Computed values

crystal & symmetry & case & method & remark & result \\
\hline
Na₂V₃S₆Te & P6̄2m, No. 189 & - & PBEsol & - & density of states within about 0.4 eV of the Fermi level 0.402 states/eV per atom \\
Ba₃ZrOsO₇ & I4mm, No. 107 & on the lattice of Sr3ZrOsO7 & r²SCAN+rVV10 & doubtful: the run may have ended in a false, metastable or unconverged electronic or spin state & density of states within about 0.4 eV of the Fermi level 0.256 states/eV per atom; spin polarisation near the Fermi level -1.34 %; largest spin moment on one atom 0.190 μB \\
Nb2WMoSe8 & Imm2 & -4.5% biaxial strain in the (010) plane & optB88-vdW & doubtful & density of states within about 0.4 eV of the Fermi level 0.464 states/eV per atom \\
HfMo₂ReS₈ & P3m1, No. 156 & - & LDA & - & density of states within about 0.4 eV of the Fermi level 0.283 states/eV per atom; largest spin moment on one atom 0.000 μB \\
TaNb₂Ru₉ & Cmmm, No. 65 & - & PBEsol & - & density of states within about 0.4 eV of the Fermi level 1.114 states/eV per atom \\
Ni₆AuCu₂Sn₃ & Immm, No. 71 & +1% biaxial strain in the (100) plane & PBEsol & - & density of states within about 0.4 eV of the Fermi level 0.546 states/eV per atom; energy relative to the unstrained cell 1.936 meV/atom; mean in-plane stress, positive in tension 2.293 GPa \\
Ge₅C & P6̄2m, No. 189 & +1% biaxial strain in the (0001) plane & LDA & - & density of states within about 0.4 eV of the Fermi level 0.083 states/eV per atom \\
SiC & P3m1, No. 156 & - & GFN1-xTB (tight binding) & doubtful: it relaxed to a cell whose proportions differ from the given one's by over 8% & density of states within about 0.4 eV of the Fermi level 0.104 states/eV per atom \\
Sn₂WMoSe₈ & Imm2, No. 44 & +2.4% uniaxial strain along [001], other dimensions held & PBEsol & - & density of states within about 0.4 eV of the Fermi level 0.258 states/eV per atom \\
HgBa2Ca2Cu3O8 & P4/mmm & -1.5% biaxial strain in the (100) plane & PBEsol & - & density of states within about 0.4 eV of the Fermi level 0.167 states/eV per atom; energy relative to the unstrained cell 3.886 meV/atom; mean in-plane stress, positive in tension -2.648 GPa \\
Bi & Fm3̄m, No. 225 & - & r²SCAN & - & density of states within about 0.4 eV of the Fermi level 0.717 states/eV per atom; energy relative to the Pm-3m structure 230.5 meV/atom \\
WMoS₄ & Pm, No. 6 & - & rev-vdW-DF2 & - & density of states within about 0.4 eV of the Fermi level 0.311 states/eV per atom \\
Ni & I4/mmm, No. 139 & - & PBEsol & doubtful & density of states within about 0.4 eV of the Fermi level 2.127 states/eV per atom \\
TaNbAl₆ & C2/m, No. 12 & +2.4% uniaxial strain along [001] & r²SCAN & - & density of states within about 0.4 eV of the Fermi level 0.146 states/eV per atom; energy relative to the unstrained cell 7.278 meV/atom; uniaxial stress, positive in tension 6.113 GPa \\
Hf₃VO₈ & Cmmm, No. 65 & - & PBE & doubtful & density of states within about 0.4 eV of the Fermi level 0.204 states/eV per atom; spin polarisation near the Fermi level 99.70 % \\
Ti₂NbMoAl₁₂ & Pmmm, No. 47 & -1.5% biaxial strain in the (100) plane & PBE & - & density of states within about 0.4 eV of the Fermi level 0.305 states/eV per atom \\
NbSiC2 & P3m1 & P3m1 order with 38% unlike pairs & PBE & - & density of states within about 0.4 eV of the Fermi level 0.373 states/eV per atom; energy relative to the P63mc order -50.23 meV/atom \\
Hf₅ZrN₆ & P6̄m2, No. 187 & - & WC & - & density of states within about 0.4 eV of the Fermi level 0.250 states/eV per atom \\
VW4Si10 & I4/mmm & - & LDA & - & density of states within about 0.4 eV of the Fermi level 0.216 states/eV per atom \\
Sr3HfRuO7 & I4mm & -0.8% biaxial strain in the (001) plane & PBE & doubtful & density of states within about 0.4 eV of the Fermi level 0.239 states/eV per atom \\
MnGa4 & Im-3m & - & LDA & doubtful & density of states within about 0.4 eV of the Fermi level 0.425 states/eV per atom \\
HfZrN2 & R-3m & - & AM05 & - & density of states within about 0.4 eV of the Fermi level 0.314 states/eV per atom \\
TaSSe & P6₃mc, No. 186 & - & r²SCAN & doubtful & density of states within about 0.4 eV of the Fermi level 0.607 states/eV per atom \\
HfNbC2 & R-3m & - & LDA & - & density of states within about 0.4 eV of the Fermi level 0.310 states/eV per atom \\
Ti₂Pt₂GeSi & Pmn2₁, No. 31 & - & r²SCAN & doubtful: the average over energy may be far from the value at the Fermi level itself, and can even change the other way & density of states within about 0.4 eV of the Fermi level 0.386 states/eV per atom \\
NbW3Se5Te3 & Cm & +3% biaxial strain in the (100) plane & PBE+D3(BJ) & doubtful & density of states within about 0.4 eV of the Fermi level 0.279 states/eV per atom \\
Sc₅Al₂P₇ & C2/m, No. 12 & +1% biaxial strain in the (010) plane & vdW-DF-cx & - & density of states within about 0.4 eV of the Fermi level 0.166 states/eV per atom; energy relative to the unstrained cell 2.639 meV/atom; mean in-plane stress, positive in tension 2.299 GPa \\
Fe₆Co₆PtNi & P4mm, No. 99 & -0.5% biaxial strain in the (100) plane & r²SCAN & - & density of states within about 0.4 eV of the Fermi level 0.542 states/eV per atom; spin polarisation near the Fermi level -51.45 %; largest spin moment on one atom 3.113 μB \\
PbSi2C2Sn & P3m1 & - & rev-vdW-DF2 & doubtful & density of states within about 0.4 eV of the Fermi level 0.257 states/eV per atom \\
Cd2Os2O7 & Fd-3m & -2% uniaxial strain along [111] & PBEsol & - & density of states within about 0.4 eV of the Fermi level 0.556 states/eV per atom; energy relative to the unstrained cell 3.953 meV/atom; uniaxial stress, positive in tension -5.041 GPa \\
NbFe₆Si₆ & P6/mmm, No. 191 & on the lattice of NbFe6Ge6 & vdW-DF-cx & - & density of states within about 0.4 eV of the Fermi level 0.903 states/eV per atom; spin polarisation near the Fermi level -41.02 %; largest spin moment on one atom 1.314 μB \\
Y5Bi3 & P63/mcm & on the lattice of Y5Sb3 & WC & - & density of states within about 0.4 eV of the Fermi level 0.723 states/eV per atom \\